compound & symmetry & system & functional & result \\
\hline
radium calcium arsenide (RaCa2As2) & P-3m1, trigonal & - & PET-MAD-S 1.6 (machine-learned potential) & formation energy -1.36 eV per atom \\
Hf4ZrS4Se6 & Cm, monoclinic & - & mTASK & computed smallest direct gap 1.573 eV \\
Ge4Si9C & Cm, monoclinic & - & DFT-r2SCAN & mean distance from Ge to its 4 nearest neighbours 2.392 Å \\
hafnium tantalum carbide (Hf3Ta4C7) & Cm, monoclinic & B_C defect (site 6 of 7), 1 out of 21 & PET-OMat-S (machine-learned potential) & substitution energy 0.58 eV \\